Calculated properties

At the ωB97M-V/C-PCM//B3LYP-D4 level, the aqueous cleavage of the Si-N bond of Si(NH2)2(OH)-NHSiH3 (a cluster model of silicon nitride) by H3PO4 (2 further explicit waters, etchant at 1 mol/L, associative path) (remark: this method missed its lab check; probably overstates the barrier, as another protonated group would leave first; another path, with a much lower barrier, may be taken instead; ωB97M-V's Si-N barriers are far below those from measured etch rates) shows a Δ‡G at 25 °C (greatest increase from the reactants or any preceding local minimum) of 40.0 kJ/mol and a log10 of the pseudo-first-order Eyring rate constant per bond in s⁻¹ at 25 °C and 1 mol/L etchant of 5.8.
According to ωB97M-V/C-PCM//B3LYP-D4, Ti-O bond breaking by H3PO4(aq) in TiO2 modeled as a Ti(OH)2F-OTi(OH)3 cluster (3 additional explicit water molecules, 1 M etchant, pathway in which the metal first binds the incoming group) (remark: this method missed its lab check; the vibrations don't confirm a saddle; the metal has fewer neighbors than in many solids, so may react far more easily than its film; the metal may hold too few waters; ωB97M-V's barriers on metals are below measured ones; forms with a further bridge, which can be much lower, were left out) has a Δ‡G at 25 °C (greatest increase from the reactants or any preceding local minimum) of 63.2 kJ/mol and a log10 of the pseudo-first-order Eyring rate constant per bond in s⁻¹ at 25 °C and 1 mol/L etchant of 1.7.
At the LC-ωPBE-D3(BJ)/SMD//B3LYP-D4 level, the wet-etch step in which aqueous HF2⁻ cleaves the Si-Si bond of SiH2-SiH2 in the SiH2(SiH2)5 ring representing amorphous silicon (3 additional explicit water molecules, 1 M etchant, associative mechanism) (remark: this method missed its lab check) shows a Δ‡G at 25 °C (greatest increase from the reactants or any preceding local minimum) of 118.9 kJ/mol and a log10 of the pseudo-first-order Eyring rate constant per bond in s⁻¹ at 25 °C and 1 mol/L etchant of -8.0.
According to ωB97M-V/SMD//B3LYP-D4, Ge–N bond scission in GeF3-NH2 (oxidized Ge nitride surface cluster) by aqueous H2O2 with retention of the O–O bond (associative alternative to the lowest reaction path identified, at 1 M etchant with 3 more explicit waters) (remark: this method missed its lab check; rough, as a constrained structure stands in for a saddle; a structure keeps a stray imaginary mode) has a Δ‡G at 25 °C (greatest increase from the reactants or any preceding local minimum) of 85.3 kJ/mol.
At the LC-ωPBE-D3(BJ)/SMD//B3LYP-D4 level, the aqueous oxidation of the Si-Ge bond of Si(OH)3-Ge(SiH3)3 (a cluster model of SiGe) by HO2⁻ (3 further explicit waters, etchant at 1 mol/L, multistep oxidation) (remark: this method missed its lab check; another path, with a much lower barrier, may be taken instead; ωB97M-V's barriers for Ge and SiGe are far above those from measured etch rates) shows a Δ‡G at 25 °C (greatest increase from the reactants or any preceding local minimum) of 60.9 kJ/mol and a log10 of the pseudo-first-order Eyring rate constant per bond in s⁻¹ at 25 °C and 1 mol/L etchant of 2.1.
According to LC-ωPBE-D3(BJ)/SMD//B3LYP-D4, the aqueous wet-etch step in which HF breaks the Si-Br bond of Si(SiH3)3-Br (a cluster model for silicon previously etched with a halogen) (3 additional explicit water molecules, 1 M etchant, associative mechanism) (remark: this method missed its lab check) has a Δ‡G at 25 °C (greatest increase from the reactants or any preceding local minimum) of 32.1 kJ/mol and a log10 of the pseudo-first-order Eyring rate constant per bond in s⁻¹ at 25 °C and 1 mol/L etchant of 7.2.
According to ωB97M-V/C-PCM//B3LYP-D4, H3O⁺-assisted Si–O bond cleavage by HF in the low-k organosilicate cluster model Si(CH3)2(OH)-OSiH3 in aqueous solution (microsolvated by 3 additional H2O, c(preassociated etchant) = 1 mol/L, direct path without an adduct) (remark: this method missed its lab check) has a Δ‡G at 25 °C (greatest increase from the reactants or any preceding local minimum) of 80.8 kJ/mol and a lg(k/s⁻¹) per bond from Eyring theory at 25 °C and c(preassociated etchant) = 1 mol/L of -1.4.
According to LC-ωPBE-D3(BJ)/SMD//B3LYP-D4, H3PO4-promoted Si–O bond cleavage by water in the tin silicate cluster Si(OH)3-OSn(OH)3 in aqueous solution (3 additional explicit water molecules, 1 M etchant, associative mechanism) (remark: this method missed its lab check; the metal has fewer neighbors than in many solids, so may react far more easily than its film; the metal may hold too few waters; forms with a further bridge, which can be much lower, were left out) has a Δ‡G at 25 °C (greatest increase from the reactants or any preceding local minimum) of 75.3 kJ/mol and a log10 of the pseudo-first-order Eyring rate constant per bond in s⁻¹ at 25 °C and 1 mol/L etchant of -0.4.